At the r2SCAN+rVV10 level, the LaTe(100)/ScN(100) interface shows a shortest distance across the interface of 2.66 Å and an interface dipole of -0.18 eV.
At the r2SCAN+rVV10 level, P63/mmc Sm(0001) on C2/m AlNbO4(001) shows a shortest distance across the interface of 2.34 Å and an interface dipole of -0.21 eV.
According to r2SCAN+rVV10, the Ti(10-10)/RuSi(100) interface has a shortest distance across the interface of 2.35 Å and an interface dipole of -0.78 eV.
According to r2SCAN+rVV10, the Pt2Si(100)/PbSe(100) interface has a shortest distance across the interface of 2.55 Å and an interface dipole of 1.11 eV.